When the (100) surface plane of orthorhombic SnMg (Pmmn) (5.3 Å thick layer) is calculated with LDA, the surface energy per unit area is 0.6 J/m2.
When a Sb substitutional on Ta in hexagonal MoTaS₄ (P6̄m2) (with 14.3% antimony) is calculated with LDA, the density of states within about 0.4 eV of the Fermi energy is 0.227 states/eV per atom.
When rhombohedral Al₃Ag (R3̄m) is calculated with PBEsol, the calculated band gap E_g is 0.0 eV.
We ran RPBE on the (0001) surface plane of beta-Sn₃N₄ (8.6 Å thick layer) and found that its CBM depth below vacuum is 5.3 eV.